DFT results

[TASK] an As vacancy with added F near the interface of Al2O3 on In-terminated InAs(001), 2.0 Å into the InAs from interface 1, the upper cation-terminated (001) face of InAs against Al2O3 (remark: one site in one model; a metastable level in HSE06; includes a wider rearrangement of the stack; its depth differs with its charge; the same calculation in HSE06 missed its lab check): +1/0 CTL relative to the InAs VBM = 0.15 eV
[TASK] In vacancy near the In-terminated InAs(001)/HfO2 interface, 3.5 Å into the InAs from interface 2, the lower cation-terminated (001) face of InAs against HfO2, at a site bonded to 4 As (remark: one site in one model; a nearby site is lower; a lower state of another sort isn't counted; not converged with the cell's size; the same calculation in HSE06 missed its lab check): -1/-3 CTL relative to the InAs VBM = 0.47 eV